At the DFT-r2SCAN level, tetragonal AlGa4P5 in I-4m2 (at 3 GPa) shows a median optical transition energy of 5.086 eV.

According to DFT-r2SCAN, monoclinic CuNbO3 in P2_1/c (-1% biaxial strain in the (001) plane) has a median optical transition energy of 3.509 eV, an energy difference ΔE with respect to the unstrained lattice of 1.975 meV/atom and an average in-plane normal stress (+ tensile, − compressive) of -2.674 GPa.

According to DFT-PBEsol, cubic F6Na3Sc in Fm-3m has a median optical transition energy of 11.16 eV.

At the DFT-PBEsol level, rhombohedral AlInLa2O6 in R-3 shows a median optical transition energy of 8.233 eV.

At the HSE06+BSE level, monoclinic In2NbO8Ta in P2 shows a median optical transition energy of 7.775 eV.

At the TASK level, ScZrNO2 in Imma shows a median optical transition energy of 6.461 eV.

According to DFT-PBEsol, orthorhombic BeMg2SeTe2 in Imm2 (-2.4% biaxial strain in the (010) plane) has a median optical transition energy of 5.148 eV, an energy difference ΔE with respect to the unstrained lattice of 7.355 meV/atom and an average in-plane normal stress (+ tensile, − compressive) of -1.797 GPa.

At the DFT-r2SCAN level, orthorhombic Ca2MoN4Sr in Pmn2_1 shows a median optical transition energy of 6.088 eV.

At the HSE06+BSE level, TeSe3O8 in Pm (+2% uniaxial strain along [010]) shows a median optical transition energy of 6.412 eV.

According to G0W0+BSE, monoclinic Na2Se5 in C2/m (+2.25% shear strain between [001] and [010]) has a median optical transition energy of 3.407 eV.

According to DFT-r2SCAN, orthorhombic CuSe3ThTl in Cmcm has a median optical transition energy of 4.798 eV.

According to HSE06+BSE, cubic BN (+2.4% shear strain between [110] and [001]) has a median optical transition energy of 11.39 eV.

At the DFT-r2SCAN level, trigonal As2BaHfO8 in P-3m1 (on the lattice of BaHfP2O8) shows a median optical transition energy of 10.76 eV.

At the DFT-r2SCAN level, orthorhombic Au2CdGeS4 in Pmn2_1 (on the lattice of Ag2CdGeS4) shows a median optical transition energy of 5.148 eV.

At the mBJ level, orthorhombic Pb4SSe2Te in Cccm shows a median optical transition energy of 2.955 eV.

According to DFT-r2SCAN, Pb2SeS3 in Pmc21 has a median optical transition energy of 3.657 eV.

According to DFT-r2SCAN, rhombohedral AlB5N4P2 in R3 has a median optical transition energy of 7.416 eV.

According to DFT-r2SCAN, MgInCl5 in Immm has a median optical transition energy of 9.422 eV.

At the DFT-r2SCAN level, tetragonal BeCu2GeS4 in I-4 (-0.5% biaxial strain in the (001) plane) shows a median optical transition energy of 5.482 eV, an energy difference ΔE with respect to the unstrained lattice of 0.406 meV/atom and an average in-plane normal stress (+ tensile, − compressive) of -0.624 GPa.

At the TASK level, trigonal K6OSe2 in P-3m1 shows a median optical transition energy of 8.547 eV.

According to r2SCAN+rVV10, 4H-S2Sn (at 8 GPa) has a median optical transition energy of 5.627 eV.

At the DFT-r2SCAN level, tetragonal Ge2N4Si in I-42d (-2% uniaxial strain along [001]) shows a median optical transition energy of 9.399 eV, an energy difference ΔE with respect to the unstrained lattice of 2.935 meV/atom and a uniaxial tensile stress (negative in compression) of -4.202 GPa.

According to DFT-r2SCAN, Y6WO12 in R-3 (at 12 GPa) has a median optical transition energy of 9.511 eV.

According to MN15-L, wolframite InNbO4 (+1.5% uniaxial strain along [010]) has a median optical transition energy of 7.854 eV.